First-principles data

Nb3Mo (Fm-3m)
functional: DFT-r2SCAN
cell parameter a: 6.511 Å

Ti2WRu (P4/mmm, No. 123)
functional: DFT-r2SCAN
cell parameter a: 3.092 Å
c-axis length: 6.332 Å

CuCrO2 (Cmcm, No. 63)
functional: DFT-PBEsol
cell parameter a: 2.958 Å
lattice parameter b: 4.923 Å
c-axis length: 11.49 Å

A15 Nb3Al (Pm-3n), Ir substituting for Nb, 1 in 24
functional: DFT-r2SCAN
cell parameter a: 5.164 Å
average of the 14 shortest interatomic distances from the doping site: 2.980 Å
atomic volume change ΔΩ/Ω0: -1.151 %

Pt2Si (I4/mmm, No. 139), Pt-site Li (Li_Pt), sublattice concentration 1/32
functional: DFT-r2SCAN
cell parameter a: 3.941 Å
c-axis length: 5.960 Å
average of the 10 shortest interatomic distances from the doping site: 2.688 Å
atomic volume change ΔΩ/Ω0: -0.184 %

ScAgTl2F6 (I4/m, No. 87)
functional: DFT-HSE06
cell parameter a: 6.253 Å
c-axis length: 9.017 Å

ordered Mg0.5Zn0.5Zr2 (P4/mmm, No. 123)
functional: DFT-PBEsol
cell parameter a: 3.054 Å
c-axis length: 13.40 Å
theoretical density: 6.038 g cm⁻³
⟨dNN⟩: 2.983 Å
smallest interatomic separation: 2.912 Å

Ba3HfTi2O9 (P-3m1, No. 164)
functional: DFT-r2SCAN
cell parameter a: 5.730 Å
c-axis length: 7.025 Å

LaRhNiSnSb (P4/nmm, No. 129)
functional: DFT-r2SCAN
cell parameter a: 4.429 Å
c-axis length: 10.53 Å
theoretical density: 8.695 g cm⁻³
⟨dNN⟩: 2.708 Å
smallest interatomic separation: 2.483 Å

SnTiO3 (Pm)
functional: DFT-r2SCAN
cell parameter a: 3.812 Å
lattice parameter b: 3.812 Å
c-axis length: 4.548 Å

MnPdNiAu (I-4m2)
functional: DFT-PBEsol
cell parameter a: 3.838 Å
c-axis length: 7.483 Å

CaIn2SnTe4 (P2/m), Cd substituting for In (site 2 of 2), 1 in 8
functional: DFT-r2SCAN
cell parameter a: 7.712 Å
lattice parameter b: 4.428 Å
c-axis length: 7.788 Å
average of the 6 shortest interatomic distances from the doping site: 3.085 Å
atomic volume change ΔΩ/Ω0: -0.480 %

B11 TiAu (P4/nmm, No. 129), Au-site Cu (Cu_Au), sublattice concentration 1/16
functional: DFT-r2SCAN
cell parameter a: 3.313 Å
c-axis length: 6.076 Å
average of the 14 shortest interatomic distances from the doping site: 2.948 Å
atomic volume change ΔΩ/Ω0: -0.921 %

HfSnS4 (C2/c, No. 15)
functional: HSE06+D3
cell parameter a: 12.16 Å
lattice parameter b: 7.319 Å
c-axis length: 6.286 Å
theoretical density: 5.051 g cm⁻³
⟨dNN⟩: 2.515 Å
interaxial angle β in the conventional cell: 90.94 degrees

Cd4HgSTe4 (R3m, No. 160)
functional: DFT-r2SCAN
cell parameter a: 4.547 Å
c-axis length: 55.64 Å

LuZn12 (C2/m, No. 12), Zn-site Ga (Ga_Zn) (10-fold site), sublattice concentration 1/24
functional: DFT-r2SCAN
cell parameter a: 10.09 Å
lattice parameter b: 8.704 Å
c-axis length: 5.148 Å
average of the 10 shortest interatomic distances from the doping site: 2.638 Å
atomic volume change ΔΩ/Ω0: 0.727 %